At the r²SCAN level, Al<sub>3</sub>Pt<sub>2</sub>Ba (Cmcm, No. 63) shows a plasma frequency of 3.09 eV, a rms Fermi velocity of 4.56 ×10⁵ m/s, a resistivity times mean free path of 26.0 ×10⁻¹⁶ Ω m², a lowest plasma frequency of 2.44 eV, a highest plasma frequency of 3.58 eV and a resistivity times mean free path along best axis of 18.1 ×10⁻¹⁶ Ω m².

At the r²SCAN level, ordered Ni<sub>3</sub>Sn<sub>0.5</sub>Ge<sub>0.5</sub> (P4/mmm, No. 123) shows a plasma frequency of 1.93 eV, a rms Fermi velocity of 1.86 ×10⁵ m/s, a resistivity times mean free path of 29.3 ×10⁻¹⁶ Ω m², a lowest plasma frequency of 1.90 eV, a highest plasma frequency of 1.98 eV and a resistivity times mean free path along best axis of 27.2 ×10⁻¹⁶ Ω m².

At the r²SCAN level, Al<sub>7</sub>Au<sub>3</sub>Pr (R-3c, No. 167) shows a plasma frequency of 3.58 eV, a rms Fermi velocity of 7.11 ×10⁵ m/s, a resistivity times mean free path of 28.4 ×10⁻¹⁶ Ω m², a lowest plasma frequency of 2.15 eV, a highest plasma frequency of 4.11 eV and a resistivity times mean free path along best axis of 22.0 ×10⁻¹⁶ Ω m².

According to r²SCAN, Au<sub>6</sub>Ca<sub>5</sub>Si<sub>4</sub> (Cm, No. 8) has a plasma frequency of 2.42 eV, a rms Fermi velocity of 3.37 ×10⁵ m/s, a resistivity times mean free path of 36.3 ×10⁻¹⁶ Ω m², a lowest plasma frequency of 1.22 eV, a highest plasma frequency of 3.43 eV and a resistivity times mean free path along best axis of 18.5 ×10⁻¹⁶ Ω m².

At the r²SCAN level, CuHf<sub>2</sub>Si (P2<sub>1</sub>/m, No. 11) shows a plasma frequency of 3.77 eV, a rms Fermi velocity of 3.59 ×10⁵ m/s, a resistivity times mean free path of 13.2 ×10⁻¹⁶ Ω m², a lowest plasma frequency of 2.87 eV, a highest plasma frequency of 4.75 eV and a resistivity times mean free path along best axis of 8.65 ×10⁻¹⁶ Ω m².

At the r²SCAN level, HfPd5Au6 (Immm) shows a plasma frequency of 4.30 eV, a rms Fermi velocity of 5.44 ×10⁵ m/s, a resistivity times mean free path of 15.6 ×10⁻¹⁶ Ω m², a lowest plasma frequency of 4.17 eV, a highest plasma frequency of 4.51 eV and a resistivity times mean free path along best axis of 14.2 ×10⁻¹⁶ Ω m².

According to r²SCAN, AlZn<sub>5</sub>Au<sub>6</sub> (C2/m, No. 12) has a plasma frequency of 8.35 eV, a rms Fermi velocity of 13.8 ×10⁵ m/s, a resistivity times mean free path of 9.96 ×10⁻¹⁶ Ω m², a lowest plasma frequency of 8.02 eV, a highest plasma frequency of 8.53 eV and a resistivity times mean free path along best axis of 9.45 ×10⁻¹⁶ Ω m².

According to r²SCAN, NiCo<sub>3</sub>La<sub>2</sub>Si<sub>4</sub> (P-4m2, No. 115) has a plasma frequency of 2.87 eV, a rms Fermi velocity of 3.00 ×10⁵ m/s, a resistivity times mean free path of 19.4 ×10⁻¹⁶ Ω m², a lowest plasma frequency of 2.78 eV, a highest plasma frequency of 3.03 eV and a resistivity times mean free path along best axis of 17.4 ×10⁻¹⁶ Ω m².

According to r²SCAN, PtHfMg (P4/nmm, No. 129) has a plasma frequency of 4.42 eV, a rms Fermi velocity of 4.91 ×10⁵ m/s, a resistivity times mean free path of 13.3 ×10⁻¹⁶ Ω m², a lowest plasma frequency of 3.31 eV, a highest plasma frequency of 4.88 eV and a resistivity times mean free path along best axis of 11.0 ×10⁻¹⁶ Ω m².

According to r²SCAN, Al<sub>9</sub>Rh<sub>3</sub>Hf<sub>2</sub> (C2/c, No. 15) has a plasma frequency of 1.34 eV, a rms Fermi velocity of 3.23 ×10⁵ m/s, a resistivity times mean free path of 96.6 ×10⁻¹⁶ Ω m², a lowest plasma frequency of 1.13 eV, a highest plasma frequency of 1.46 eV and a resistivity times mean free path along best axis of 82.6 ×10⁻¹⁶ Ω m².

According to r²SCAN, Ni<sub>4</sub>TiZrHfAs<sub>4</sub> (Pm, No. 6) has a plasma frequency of 1.14 eV, a rms Fermi velocity of 2.07 ×10⁵ m/s, a resistivity times mean free path of 84.2 ×10⁻¹⁶ Ω m², a lowest plasma frequency of 0.93 eV, a highest plasma frequency of 1.24 eV and a resistivity times mean free path along best axis of 66.1 ×10⁻¹⁶ Ω m².

At the r²SCAN level, Al<sub>5</sub>Cu<sub>6</sub>Ca (Fddd, No. 70) shows a plasma frequency of 3.89 eV, a rms Fermi velocity of 6.23 ×10⁵ m/s, a resistivity times mean free path of 21.8 ×10⁻¹⁶ Ω m², a lowest plasma frequency of 3.22 eV, a highest plasma frequency of 4.47 eV and a resistivity times mean free path along best axis of 17.1 ×10⁻¹⁶ Ω m².